Computed values

Formula & Symmetry & System & Functional & Result \\
\hline
F1 Li4 O4 V1 & P2_1 & carriers: both & HSE06 & minimum effective mass of holes over all directions at the HSE06 level 5.24 mₑ; maximum effective mass of holes over all directions with the HSE06 hybrid functional 17.41 mₑ; assured HSE06 hole DOS effective mass 5.18 mₑ; hole Fermi surface complexity factor (HSE06) 2.2; assured HSE06 complexity factor for holes 0.8; HSE06 minimum direct VB1–VB2 splitting near the VBM 0.00 eV \\
potassium gallium sulfide (K3GaS3) & P2_1/c & - & r2SCAN, of the electrons alone, at long wavelengths & n_max − n_min 0.059; refr. index 1.843 \\
intermetallic Pd3Zn4 & Immm & - & r2SCAN, from the optical spectrum & free-carrier plasma energy 6.84 eV \\
lead osmium oxide (Pb4Os6O19) & I23 & - & r2SCAN & ΔEf -1.2 eV/atom \\